Simulation summary

W (Im3̄m, No. 229) (under biaxial strain of +1% in the (111) plane) was studied in r²SCAN, where its basal-plane ρe-ph at room temperature equals 5.409 micro-ohm cm, its phonon-limited electrical resistivity ρc at room temperature equals 5.217 micro-ohm cm, its EPC constant λ equals 0.261 and its electron mean free path at room temperature equals 18.77 nm. Experimentally, unstrained W (Im-3m) has an electron–phonon coupling constant of 0.28 (empirical, from tunnelling, Tc and specific heat). Experimentally, unstrained W (body-centered cubic, Im-3m) has a resistivity of 5.5 μΩ cm. ZrGa₃ (I4/mmm, No. 139) was studied in PBEsol, where its basal-plane ρe-ph at room temperature equals 12.84 micro-ohm cm, its phonon-limited electrical resistivity ρc at room temperature equals 13.74 micro-ohm cm, its EPC constant λ equals 0.282 and its electron mean free path at room temperature equals 12.31 nm. ordered Zr₀.₅Ti₀.₅N (P4/mmm, No. 123) (1/1 superlattice) was studied in PBEsol, where its basal-plane ρe-ph at room temperature equals 21.27 micro-ohm cm, its phonon-limited electrical resistivity ρc at room temperature equals 17.69 micro-ohm cm, its EPC constant λ equals 0.883 and its electron mean free path at room temperature equals 3.425 nm. Within PBEsol, AlTiCN (R3m) (remark: doubtful) is found to have a basal-plane ρe-ph at room temperature of 104.9 micro-ohm cm, a phonon-limited electrical resistivity ρc at room temperature of 72.76 micro-ohm cm, an EPC constant λ of 0.300 and an electron mean free path at room temperature of 8.447 nm.